First-principles data

Compound  Space group  Case  Method  Remark  Surface formation energy [J/m^2]  experiment
(10-10) hexagonal GaSn surface  P6₃/mmc, no. 194  11.5 Å film  PET-OMat-S (machine-learned potential)  -  0.49  -
(100) orthorhombic Ga₂AlAs₂Sb surface  Pmn2₁, no. 31  4.1 Å film  PET-OMAD-S (machine-learned potential)  -  0.54  -
(110) tetragonal NbW₂CrP₂ surface  P4mm, no. 99  6.8 Å film  r2SCAN  doubtful: it includes the strain energy of another functional's geometry  1.71  -
(010) Sr2PbO4-type dicadmium stannate surface  -  14.9 Å film  LDA  doubtful: it includes the strain energy of another functional's geometry  1.18  -
(110) tetragonal TaVC₂ surface  P4/mmm, no. 123  6.5 Å film  r2SCAN  doubtful: it includes the strain energy of another functional's geometry  1.47  -
(001) titanium(IV) oxide-II surface  -  4.9 Å film  SevenNet-0 (machine-learned potential)  -  0.74  TiO2 (rutile, P42/mnm): mean surface energy = 2.2 J/m² (surface enthalpy)
(110) chalcopyrite BeSnP₂ surface  -  5.7 Å film  SevenNet-0 (machine-learned potential)  -  0.71  -
(010) orthorhombic VCr₃B₃C surface  Amm2, no. 38  5.9 Å film  PET-OMat-S (machine-learned potential)  -  3.50  -
(010) orthorhombic HfTiSi₂ surface  Pmc2₁, no. 26  5.1 Å film  r2SCAN+D3(BJ)-ATM+SOC  doubtful: it includes the strain energy of another functional's geometry  2.73  -
(110) cubic LiRuGa₂ surface  Fm-3m, no. 225  4.3 Å film  optB88-vdW  doubtful: it includes the strain energy of another functional's geometry  1.00  -
L11 NiCu  R-3m  (10-10) surface, 4.3 Å film  AM05  doubtful: it includes the strain energy of another functional's geometry  2.65  -
Ga3Al2P5  R3m  (11-20) surface, 7.8 Å film  PBEsol  doubtful: it includes the strain energy of another functional's geometry  0.91  -
(100) orthorhombic ZrNiSi₂ surface  Pmn2₁, no. 31  7.7 Å film  PBE  -  1.34  -
HfWN2  P-6m2  (11-20) surface, 5.8 Å film  LDA  -  2.89  -
(001) alpha-sodium vanadium trioxide surface  -  8.3 Å film  PBEsol  -  0.42  -
arsenopyrite (iron arsenide sulfide)  -  (001) facet, 8.0 Å film  PBEsol  doubtful: it includes the strain energy of another functional's geometry  1.27  -
(11-20) rhombohedral Cd₅STe₄ surface  R3m, no. 160  4.6 Å film  PET-OMat-S (machine-learned potential)  -  0.15  -
VCrH  Cm  (010) surface, 7.2 Å film  LDA  doubtful: it includes the strain energy of another functional's geometry  3.03  -
(11-20) trigonal Cd₂SSe surface  P3m1, no. 156  8.4 Å film  PBEsol  -  0.32  -
LiAsSe2  C2/m  (110) surface, 10.9 Å film  optB86b-vdW  doubtful: it includes the strain energy of another functional's geometry  0.30  -
(11-20) rhombohedral ZnPtAs₂ surface  R3m, no. 160  4.0 Å film  PBE  doubtful: it includes the strain energy of another functional's geometry  0.30  -
(001) γ-lithium aluminium oxide surface  -  14.1 Å film  PET-MAD-S 1.6 (machine-learned potential)  -  1.83  -
YO  Fm-3m  (001) surface, 7.2 Å film  SevenNet-0 (machine-learned potential)  -  0.70  -
(001) rock-salt manganous oxide surface  -  11.1 Å film  PBE  not the ground state  0.51  -